Task: estimate the r2SCAN+rVV10 result for a gain peak (mostly the O-H stretch of OH bonded to Hf) in the infrared difference spectrum (after less before, reacting groups only, field normal to the surface, 20 cm-1 line width) of the step O-H* + O-Hf(OH)3* → (O)2Hf(OH)2* + H2O (earlier: HfCl4 binds at O-H and loses Cl as HCl, then H2O replaces the grafted group's Cl with OH, releasing HCl (three times)) on amorphous SiO2 with 4.1 OH per nm² (1.5 nm² cell) (remark: not checked against measurements; one small patch, and a learned potential made the glass; the product may have lower forms).
Answer: infrared intensity gained (per cell, as that of one line of the same height) 170 km/mol